Calculated properties

| formula | system | theory | remark | deuterium kinetic isotope effect (k_H/k_D) on the forward rate constant at 125 °C | deuterium kinetic isotope effect (k_H/k_D) on the forward rate constant at 400 °C | k_H/k_D for the reverse reaction at 125 °C | k_H/k_D for the reverse reaction at 400 °C |
|---|---|---|---|---|---|---|---|
| •Si≡O_3 centre near the Si(001)/SiO2 interface (model 2) | 2.6 Å into the amorphous SiO2 from interface 1, total charge 0, reaction: Si-H + H′2 → Si-H′ + HH′ | r2SCAN + harmonic transition-state theory | one path at one site in one model; only H's modes are counted; no tunnelling; the same calculation in HSE06 missed its lab check | 1.6 | 1.8 | 1.7 | 1.9 |